1. Hf15B3C2N10 (Cm), far pair: HSE06 hybrid DFT DOS near EF (about ±0.4 eV) 0.181 states/eV per atom
2. IrWO₅ (Amm2): vdW-DF-cx DOS near EF (about ±0.4 eV) 0.281 states/eV per atom
3. Ca₂Pd₃NiAs₄ (P4̄m2), neutral Ni-on-As antisite (site 2 of 3), calculated in a cell of 30 atoms: OFR2 DOS near EF (about ±0.4 eV) 0.555 states/eV per atom
4. V₂MoAu (P4/mmm): r2SCAN+D3(BJ)-ATM DOS near EF (about ±0.4 eV) 1.035 states/eV per atom
5. PdF₅ (C2/c), neutral interstitial H atom, calculated in a cell of 36 atoms: r2SCAN+rVV10 DOS near EF (about ±0.4 eV) 0.732 states/eV per atom
6. Au₇GaSn₂Sb₂ (I4/mmm), neutral Ga-on-Au antisite (10-fold site), calculated in a cell of 24 atoms: GGA-PBEsol DOS near EF (about ±0.4 eV) 0.436 states/eV per atom
7. Ba3Cu2Si4 (C2/m): r2SCAN+rVV10 DOS near EF (about ±0.4 eV) 0.511 states/eV per atom
8. HfNi3Zn2 (P-3m1), Cu substituting for Zn (next to 3 Hf, 8 Ni and 3 Zn), 1 in 12: DFT-LDA DOS near EF (about ±0.4 eV) 0.606 states/eV per atom
9. ordered InP₀.₅Sb₀.₅ (P3m1): rev-vdW-DF2 DOS near EF (about ±0.4 eV) 0.080 states/eV per atom
10. C49-titanium disilicide: GGA-PBEsol DOS near EF (about ±0.4 eV) 0.283 states/eV per atom
11. Pb₂Si₂GeC₃ (Amm2): r2SCAN meta-GGA DOS near EF (about ±0.4 eV) 0.291 states/eV per atom
12. Nb₃V₂N₅ (P6̄m2), P atom occupying a N lattice site (next to 3 Nb and 3 V), substituted fraction x = 1/20: HSE06 hybrid DFT DOS near EF (about ±0.4 eV) 0.078 states/eV per atom
13. Pd₂CuIn₄ (R3̄m), neutral Cu-on-Pd antisite, calculated in a cell of 28 atoms: optPBE-vdW DOS near EF (about ±0.4 eV) 0.423 states/eV per atom
14. Sc₃C₂ (P3̄m1): HSE06 hybrid DFT DOS near EF (about ±0.4 eV) 0.256 states/eV per atom
15. Ba₂GaBi₅ (I4mm), In atom occupying a Ga lattice site, substituted fraction x = 1/4: r2SCAN meta-GGA (remark: doubtful) DOS near EF (about ±0.4 eV) 0.442 states/eV per atom
16. Mo₆BiSe₈ (R3̄): OFR2 DOS near EF (about ±0.4 eV) 0.401 states/eV per atom
17. Sc₄Ni₃Sn (C2/m): HSEsol+SOC DOS near EF (about ±0.4 eV) 0.490 states/eV per atom
18. Cr3Si-type Nb₃Rh, Li atom occupying a Nb lattice site, substituted fraction x = 1/24: r2SCAN+rVV10 DOS near EF (about ±0.4 eV) 0.759 states/eV per atom
19. Ti₂Pd₃Ag (P4mm): DFT-LDA DOS near EF (about ±0.4 eV) 0.595 states/eV per atom
20. ordered InP₀.₂₅As₀.₇₅ (R3̄m), neutral As monovacancy (site 2 of 2), calculated in a cell of 32 atoms: HSE06 hybrid DFT (remark: doubtful) DOS near EF (about ±0.4 eV) 0.299 states/eV per atom
21. Ca₂Pd₆Ge₃ (P31m), neutral Pd-on-Ge antisite, calculated in a cell of 33 atoms: HSE03 DOS near EF (about ±0.4 eV) 0.385 states/eV per atom
22. Hf2TaC2N (P3m1): HSE06 hybrid DFT DOS near EF (about ±0.4 eV) 0.224 states/eV per atom
23. Ca4Y3ScTe8 (R-3m), neutral Ca-on-Te antisite (next to 3 Ca, 1 Sc and 2 Y), 32-atom cell: HSE06 hybrid DFT DOS near EF (about ±0.4 eV) 0.393 states/eV per atom
24. SrCuGa2Al (I-4m2): HSE06 hybrid DFT DOS near EF (about ±0.4 eV) 0.301 states/eV per atom